First-principles data

## α-cristobalite SiO2(101) slab with single (Q3) silanols at a coverage of 4.9 nm⁻², N atom (in C12H16HfN; bonded to 2 H and Hf; accepting 2 H bonds from O) of the adsorbed product of the step O-Hf(MeCp)2(OMe)* + NH3 → O-Hf(MeCp)2(NH2)* + MeOH (earlier: Hf(MeCp)2Me(OMe) binds at O-H and loses Me as CH4), surface coverage 0.61 nm⁻²
HSE06 ΔSCF on r2SCAN+rVV10 geometries results
remark: its lab check passed, but had no case like this; the product may have lower forms
BE(N 1s) relative to E_vac of the surface prior to adsorption (single-line experimental calibration): 403.43 eV

## β-Si3N4(0001) surface with 6.0 NH2 and 6.0 NH groups per nm², surface N atom (bonded to 2 H and Si, and to Hf of the adsorbate; donating 2 H bonds to N; level with the adsorbate-free surface's top heavy atom) beside intact adsorbed HfI4, surface coverage 0.67 nm⁻²
r2SCAN ΔSCF on r2SCAN+rVV10 geometries results
remark: its lab check passed, but had no case like this
BE(N 1s) relative to E_vac of the surface prior to adsorption (single-line experimental calibration): 402.93 eV
N 1s chemical shift referenced to the substrate's own N 1s line: 2.51 eV
initial-state contribution to the substrate-referenced nitrogen 1s binding-energy shift: 2.22 eV
ΔBE_final(N 1s) vs. substrate peak: 0.29 eV